First-principles data

Task: estimate the HSE06 result for an As DB (neighbors: 2 Ga, 1 In) with Cl added, close to the interface between Al2O3 and In0.5Ga0.5As(110) (d = 0.6 Å into In0.5Ga0.5As, measured from interface 1 (Al2O3 on the upper (110) face of In0.5Ga0.5As)) (remark: one site in one model; the glass itself may hold the carrier; a lower structure may be missing; the passivant doesn't stay bonded at the defect; the defect moves or rebonds away from this site; its depth differs with its charge; this method missed its lab check).
Answer: transition level above valence band of In0.5Ga0.5As (0/-1) 0.26 eV and transition level above valence band of In0.5Ga0.5As (-1/-2) 0.26 eV

Q: What does TASK give for an As vacancy in the interfacial region of pseudomorphic In0.5Ga0.5As on InP(001) (distance into In0.5Ga0.5As from interface 1: 0.8 Å, first coordination shell of 1 Ga and 3 In) (remark: one site in one model; the same calculation in HSE06 missed its lab check)?
A: The transition level above valence band of In0.5Ga0.5As (+1/-1) is 0.51 eV.

Task: estimate the HISS result for an As vacancy in the interfacial region of pseudomorphic In0.5Al0.5As on In0.5Ga0.5As(001) (distance into In0.5Ga0.5As from interface 1: 3.7 Å, first coordination shell of 2 Ga and 2 In) (remark: one site in one model; one charge is only metastable; the same calculation in HSE06 missed its lab check).
Answer: transition level above valence band of In0.5Ga0.5As (+3/+1) -0.12 eV, transition level above valence band of In0.5Ga0.5As (+2/+1) -0.41 eV and transition level above valence band of In0.5Ga0.5As (+1/0) 0.99 eV